Calculated properties

We ran optB86b-vdW on r2SCAN geometries on Ca diffusion by exchange with a vacancy in cubic ScAl (Pm-3m) (on Sc's site, paired with a vacancy of Sc) (remark: not checked against measurements; the whole cell distorts, so it may depend on the cell's size; an upper bound; activation energies built on it missed their lab check) and found that its barrier to long-range 3D migration is 1.67 eV and its E_saddle,max (solute hops) − E_min (solute–vacancy pair) is 1.24 eV.

We ran HSE06-D3(BJ)//r2SCAN+rVV10 on the etch step *GaF + HF(g) → *GaF-F + H (on 1 P) (HF splitting its H-F bond; once the site has reacted with 1 HF) on bare GaP(110) (1.25 nm² cell) (remark: not checked against measurements) and found that its activation barrier relative to the adsorbed state is 1.53 eV and its E_TS − E_separated reactants is 0.58 eV.

We ran LDA on r2SCAN+rVV10 geometries on a shorted PbZr0.5Ti0.5O3-based FeCAP (P4mm phase, (001) orientation) with Au(001) electrodes (16 cation planes thick, ending in (Zr,Ti)O2 below and PbO above, ordered alloy, fcc Au strained to fit the film, abrupt single-domain model) (remark: not checked against measurements; sensitive to the k-mesh) and found that its Δ[(φ_n,top + φ_n,bottom)/2] between polarization states (up − down) is -0.08 eV.

We ran rev-vdW-DF2//r2SCAN+rVV10 on the ligand transfer F* + AlCl(CH3)2 → CH3* + AlFCl(CH3), which hands CH3 to a top Ga atom (originally bonded to 3 N and 3 F) on GaN(0001), with three F for every four top Ga atoms (1.40 nm² cell) (remark: not checked against measurements; other bonds change too; the polar slab has an unscreened field) and found that its binding energy of the reactant on the surface before reaction (negative if bound) is -2.66 eV, its reaction energy from the separated reactants to the separated products is -0.85 eV and its product desorption energy is 3.08 eV.